Simulation summary

| compound | space group | theory | remark | largest atom-resolved magnetic moment [μ_B] | μ0M [T] | magnitude of the spin polarization at the Fermi level [%] |
|---|---|---|---|---|---|---|
| VMoCoAgZnSi | Pm, monoclinic | r2SCAN meta-GGA | the magnetic order is undecided | 1.87 | 0.13 | 1 |